one-shot HSE06 on r2SCAN+rVV10 orbitals and geometries gives a substrate-free Hf<sub>0.5</sub>Zr<sub>0.5</sub>O<sub>2</sub> film 6 cation layers thick, cut parallel to the (-111) plane of the monoclinic P21/c crystal (Hf and Zr in alternate planes, with 2 H2O taken up on each face, doped with 2 La for Hf and 1 O vacancy per 44 Å² cell, dopants in the second cation layer at the face with the higher vacuum level before doping) (remark: not checked against measurements) a solution energy E<sub>sol</sub> of La from hexagonal La<sub>2</sub>O<sub>3</sub>, with release of monoclinic HfO<sub>2</sub> of 0.744 eV per La.